zinc blende AlN with Si on 8.33% of the cation sites and C on 8.33% of the anion sites, stress-free, one quasi-random Al44Si4C4N44 cell; r²SCAN+rVV10; volume per cation site 20.80 Å³
(101)-oriented α-cristobalite SiO₂ with a single-silanol surface concentration of 4.9 × 10¹⁴ cm⁻², surface O atom (bonded to Si, and to B of the adsorbate; 0.3 Å below the adsorbate-free surface's top heavy atom) beside the adsorbed product of the step O-H* + BBr3 → O-BBr2* + HBr, 0.61 nm⁻² coverage; r²SCAN ΔSCF on r²SCAN+rVV10 geometries (remark: its lab check passed, but had no case like this; the product may have lower forms); core-level O 1s binding energy (from the vacuum level of the adsorbate-free surface, calibrated to one measured line) 538.64 eV; core-level O 1s binding-energy shift (relative to the substrate's own line) 0.67 eV; initial-state part of the O 1s shift (relative to the substrate's own line) 0.79 eV; final-state (screening) part of the O 1s shift (relative to the substrate's own line) -0.12 eV